| Compound | Symmetry | System | Functional | Remark | Highest phonon wavenumber at q = 0 (without LO–TO splitting) [cm⁻¹] |
|---|---|---|---|---|---|
| Ca₂ZrTiO₆ (calcium zirconium titanium oxide) | P4/mmm | - | MACE-MPA-0+D3(BJ) (machine-learned potential) | without LO-TO splitting | 834 |
| C₁₈H₁₂P₄ | P1̄ | - | PET-OMat-S+D3(BJ) (machine-learned potential) | without LO-TO splitting | 3138 |
| InAl₃N₄ (indium aluminum nitride) | Pm | +1% (001) biaxial strain | GGA-PBEsol | without LO-TO splitting | 757 |
| Sn₃As₄ (tin arsenide) | P4̄3m | under an applied pressure of 1 GPa | LDA | without LO-TO splitting | 231 |
| HfZrS₂Te₂ | - | two-dimensional (2D) nanosheet, uniaxial strain ε_yy = +1.5%, y in-plane and ⊥ shortest lattice vector | GGA-PBEsol | without LO-TO splitting | 303 |
| BeCuSn2As4 | I-4 | - | PET-MAD-S 1.6 (machine-learned potential) | without LO-TO splitting | 495 |
| Fe₇Ni₂ intermetallic | P3̄m1 | - | MEAM (force field) | without LO-TO splitting | 283 |
| LiVOsSn intermetallic | F4̄3m | - | PET-OMAD-S (machine-learned potential) | without LO-TO splitting | 401 |